{"formula": "CoFeF6", "sg": "P2/m, monoclinic", "xc": "r2SCAN+U fit to orders", "magnon bandwidth W from a fit to the energies of magnetic configurations [meV]": 108, "θCW (fit to energies of magnetic configurations) [K]": -834, "magnon velocity from energy mapping [km/s]": 30.6, "mean-field Néel temperature T_N from energy mapping [K]": 798}
{"formula": "cubic MnZrF6", "sg": "Fm-3m, cubic", "xc": "r2SCAN+U fit to orders", "magnon bandwidth W from a fit to the energies of magnetic configurations [meV]": 0.000, "θCW (fit to energies of magnetic configurations) [K]": -5, "mean-field Néel temperature T_N from energy mapping [K]": 3}
{"formula": "NiCrF6", "sg": "I4/m", "xc": "r2SCAN+U fit to orders", "magnon bandwidth W from a fit to the energies of magnetic configurations [meV]": 78, "θCW (fit to energies of magnetic configurations) [K]": 150, "spin wave stiffness coefficient from exchange constants fitted to spin configurations [meV Å²]": 90}
{"formula": "Ruddlesden-Popper K3Mn2F7", "xc": "r2SCAN+U fit to orders", "magnon bandwidth W from a fit to the energies of magnetic configurations [meV]": 11, "θCW (fit to energies of magnetic configurations) [K]": -113, "magnon velocity from energy mapping [km/s]": 4.5, "mean-field Néel temperature T_N from energy mapping [K]": 106}
{"formula": "RbCoCl3", "sg": "Pm-3m, cubic", "xc": "r2SCAN+U fit to orders", "magnon bandwidth W from a fit to the energies of magnetic configurations [meV]": 48, "θCW (fit to energies of magnetic configurations) [K]": -335, "magnon velocity from energy mapping [km/s]": 20.7, "mean-field Néel temperature T_N from energy mapping [K]": 277}
{"formula": "MnVO4", "sg": "I41md, tetragonal", "case": "transition: Curie", "xc": "r2SCAN+U fit to orders", "magnon bandwidth W from a fit to the energies of magnetic configurations [meV]": 249, "spin wave stiffness coefficient from exchange constants fitted to spin configurations [meV Å²]": 108}
{"formula": "TiVF6", "sg": "P312, trigonal", "xc": "r2SCAN+U fit to orders", "magnon bandwidth W from a fit to the energies of magnetic configurations [meV]": 26, "θCW (fit to energies of magnetic configurations) [K]": 113, "spin wave stiffness coefficient from exchange constants fitted to spin configurations [meV Å²]": 112}